DFT results

With r2SCAN+rVV10, we obtain for Zn$_{3}$In$_{2}$S$_{6}$ (P3m1, trigonal) a m$_{e}$* in the ab plane of 0.21 m_0 and an electron mass parallel to the c-axis of 0.18 m_0.

Calculations on Ca$_{5}$Sn$_{3}$S$_{11}$ (P-1, triclinic) with r2SCAN+rVV10 yield an effective mass of electrons at an angle of 5° to [1−1−1] of 0.46 m_0, an effective mass of electrons at an angle of 26° to [101] of 1.1 m_0 and an electron effective mass at 23° from the b axis of 1.4 m_0.